FrAg₃S₂ [P3̄m1, no. 164], P(S) center, 1 in 12; DFT (r2SCAN); total spin moment ms of the cell 1 μB; largest atomic spin magnetic moment 0.274 μB
magnesium cyanamide [P6₃/mmc, no. 194], B(C) center, 12.5% B; DFT (LDA) (remark: doubtful); total spin moment ms of the cell 0.322 μB; largest atomic spin magnetic moment 0.124 μB